DFT results

compound	symmetry	theory	remark	lowest q = 0 optical phonon frequency ν_opt (minus sign if imaginary) [1/cm]
TiCrSb2	P-3m1	PET-OMat-S (machine-learned potential)	-	130.7
CdHg2ZnS4	Cm	MACE-MPA-0 (machine-learned potential)	-	25.20
HfWN2	P-6m2	SevenNet-l3i5 (machine-learned potential)	doubtful: it relaxed to a cell whose proportions differ from the given one's by over 8%	104.9
ordered Hf0.5Ti0.5Si2	Amm2	SevenNet-l3i5 (machine-learned potential)	-	125.2